Compound & Symmetry & System & Functional & Remark & Harmonic mean of the directional hole effective masses [mₑ] \\
\hline
monoclinic In$_{2}$Si$_{2}$O$_{7}$ & C2/m & - & DFT (LDA) & doubtful & 2.045 \\
tetragonal BaPbZr$_{2}$O$_{6}$ & P4/mmm & under uniaxial strain of +3% in the [110] direction, other dimensions fixed & DFT-PBE & doubtful & 1.503 \\
monoclinic ordered GeSe$_{0.25}$Te$_{0.75}$ & C2/m & - & GLLB-SC & doubtful & 0.041 \\
ordered PtSe$_{0.25}$S$_{1.75}$ & - & nanosheet & GLLB-SC & - & 0.921 \\
CSiO4 & Imm2 & at 7.5 GPa & DFT-PBE & - & 1.587 \\
trigonal TiSnS$_{2}$Se$_{2}$ & P3m1 & in the HfSnS$_{2}$Se$_{2}$ lattice & r2SCAN+D3(BJ) & - & 0.240 \\
NaYbS2 & R-3m & on the lattice of NaYbSe2 & DFT (r2SCAN) & 4f levels left out & 0.575 \\
tetragonal CdSn$_{3}$Mg$_{2}$O$_{6}$ & P4mm & - & DFT (LDA) & - & 1.227 \\